Crystal & Symmetry & Case & Functional & Remark & Result \\
\hline
Ga₃Ba₂Si & P6̄m2 & - & M06-SX & - & average DOS within approximately ±0.4 eV of the Fermi level 0.379 states/eV per atom \\
NiLaSrO₄ & I4mm & Co substitutional on Ni, sublattice concentration 1/5 & hybrid DFT (HSE06) & doubtful: the average over energy may be far from the value at the Fermi level itself, and can even change the other way & average DOS within approximately ±0.4 eV of the Fermi level 0.035 states/eV per atom; spin polarisation near the Fermi level 99.86 % \\
Ti3C2Si & P63/mmc & Gd substituting for Ti (6-fold site), 1 in 24 & HISS & - & average DOS within approximately ±0.4 eV of the Fermi level 0.244 states/eV per atom; spin polarisation near the Fermi level 1.78 %; total magnetic moment per cell 8.222 Bohr magnetons; maximum local spin moment 6.930 Bohr magnetons \\
PdIn & Pm-3m & Ta substituting for In, 1 in 16 & DFT-PBEsol & - & average DOS within approximately ±0.4 eV of the Fermi level 0.432 states/eV per atom \\